Simulation summary

MgIn2SiN4 in Pna21 by r²SCAN => formation energy -0.68 eV per atom
Co4CuC4 in P-3m1 by r²SCAN => formation energy 0.20 eV per atom
PdHf4 in I4/mmm by GGA-PBEsol => formation energy -0.28 eV per atom
Ir4Ge3 in I-43d, no spin by r²SCAN => formation energy 0.23 eV per atom
CuPt4Sb3 in P63/mmc by r2SCAN+rVV10 => formation energy -0.33 eV per atom
Ti4Mg11O16 in C2 by r2SCAN+U => formation energy -2.96 eV per atom
Pb2Mg3Na2 in P42/mcm by r²SCAN => formation energy -0.21 eV per atom
AuZnF3 in P21/m by r²SCAN => formation energy -1.79 eV per atom
HfTbNa3O5 in P2/c by r²SCAN => formation energy -2.91 eV per atom
Hg2Mn4Ba3As4 in P-3m1 by r²SCAN => formation energy -0.79 eV per atom
Al2FeZnTe6 in P2 by r2SCAN+rVV10 => formation energy -0.37 eV per atom
Ru3O4 in P-1 by r²SCAN => formation energy -0.96 eV per atom
RuMg2O4 in P4122 by r²SCAN => formation energy -2.17 eV per atom
Cr2NiIn in C2/m by r²SCAN => formation energy -0.01 eV per atom
ReSi3 in Fddd, no spin by r²SCAN => formation energy -0.07 eV per atom
α-MoO3 in Pnma by r2SCAN+rVV10 => formation energy -2.07 eV per atom [measured: formation enthalpy -180.3 kcal/mol, or -1.955 eV/atom (orthorhombic MoO3 type, 298 K)]
Zn3Fe3As4 in Pmc21 by r2SCAN+rVV10 => formation energy -0.04 eV per atom
CuAg2P in P63cm by r2SCAN+rVV10 => formation energy 0.11 eV per atom
Ga5As4P in C2221 by r2SCAN+rVV10 => formation energy -0.45 eV per atom
BeCdO2 in P4/nmm by r²SCAN => formation energy -1.83 eV per atom
BeCuO2 in P41212 by r2SCAN+U => formation energy -1.76 eV per atom
Os2NiO6 in P42/mnm by r2SCAN+U => formation energy -1.25 eV per atom
MoInO in P-3m1 by r²SCAN => formation energy -0.87 eV per atom
BaAgSb in P-6m2 by r2SCAN+rVV10 => formation energy -0.89 eV per atom